MACE-MPA-0 (machine-learned potential) run on rhombohedral Sc3InGa2N6 in R3, #146 finished: volume = 13.7 Å3/atom
MACE-MPA-0 (machine-learned potential) run on Ta2NbN3 in Ima2, (010) surface, 13.4 Å film finished: specific surface energy = 2.21 J m⁻²
GGA-PBEsol run on monoclinic Mg2ZnO3 in C2/m, #12, Au_Mg center (site 1 of 2), substituted fraction x = 1/12 finished: calculated largest E_g near the Fermi energy = 0.628 eV, calculated E_gap (HOMO-LUMO) = 0.320 eV
GGA-PBE run on trigonal GaAlNAs in P3m1, #156, Ge_Ga center, substituted fraction x = 1/9 finished: a = 3.636 angstrom, c = 6.029 angstrom, average nearest-neighbor distance at the 3-coordinate dopant site = 2.477 angstrom, change in average atomic volume = 1.139 %
GGA-PBEsol run on (10-10)-oriented 4H hexagonal elemental silver surface, 7.6 Å thick (remark: doubtful: it includes the strain energy of another functional's geometry) finished: specific surface energy = 1.03 J m⁻²; vs observed: Ag (Fm-3m): mean surface energy 1.13 J/m² (solid-vapor interface)
GGA-PBE run on rhombohedral LaIn3 in R-3m, #166 finished: volume = 27.6 Å3/atom
GGA-PBEsol run on tetragonal Y2TiAlN4 in P-42m, #111 finished: electronic DOS in a window of about ±0.4 eV centered on the Fermi energy = 0.314 states/eV per atom, ΔH_mix relative to Y3AlN4 (P-43m) and Ti3AlN4 (P-43m) = 34.20 meV/atom
PET-OMAD-S (machine-learned potential) run on Mg6As2PBr3 in R32 finished: enthalpy of formation = -0.78 eV/atom
r2SCANh run on rhombohedral NaLiTa2O6 in R3, #146 finished: calculated band-gap energy = 5.97 eV
PBE+D3(BJ) run on monoclinic Mo3S4Se2 in Cm, #8, isolated sheet, layer number N = 1 finished: enthalpy of formation = -0.80 eV/atom
PBE+D3(BJ) run on (010)-oriented orthorhombic Ga2AlAsSb2 surface in Imm2, #44, 8.6 Å thick (remark: doubtful: it includes the strain energy of another functional's geometry) finished: specific surface energy = 0.70 J m⁻²
GGA-PBEsol run on cubic cobalt metal (Co) in Fm-3m, #225, (001)-oriented surface, 8.8 Å thick finished: specific surface energy = 2.93 J m⁻²; vs observed: Co (Fm-3m): mean surface energy 1.95 J/m² (solid-vapour, near melting point)
HSEsol run on hexagonal MoSeTe in P-6m2, #187, Bi_Mo center (next to 6 Se), substituted fraction x = 1/8 (remark: doubtful) finished: total spin magnetic moment of the cell = 0.500 Bohr magnetons, highest spin magnetic moment among all atomic sites = 0.142 Bohr magnetons
GGA-PBEsol run on TiNbSi2 in Cmmm, (010) surface, 4.5 Å film finished: electronic DOS in a window of about ±0.2 eV centered on the Fermi energy = 0.633 states/eV per atom
rSCAN run on TaNb3Se8, sheet finished: electronic DOS in a window of about ±0.4 eV centered on the Fermi energy = 0.645 states/eV per atom
SCAN run on orthorhombic HfZr2TiO8 in Cmmm, #65, P_O center (next to 1 Hf and 2 Zr), substituted fraction x = 1/16 finished: calculated largest E_g near the Fermi energy = 0.862 eV, calculated E_gap (HOMO-LUMO) = 0.862 eV